r²SCAN gives wurtzite AlN with Zn on 8.33% of the cation sites and Ti on 8.33% of the cation sites ((0001) film at 0% biaxial strain, one quasi-random Al40Zn4Ti4N48 cell) (remark: not checked against measurements) an a-axis lattice constant of 3.141 angstrom and a c of 4.996 angstrom.
r2SCAN+rVV10 gives TiO₂ in the rutile structure with Ge occupying 1 of the Ti sites in 8 formula units ((110) film clamped to the lattice of SnO2, space group P1, the ideal rutile cell's axes a ≤ b) (remark: not checked against measurements; for one orientation of the dopants) an a-axis lattice constant of 4.570 angstrom, a unit-cell edge length b of 4.570 angstrom, a lattice constant c of 3.201 angstrom, a cell volume per formula unit of 33.33 Å³ and a maximum lattice angle deviation from 90° of 4.3 °.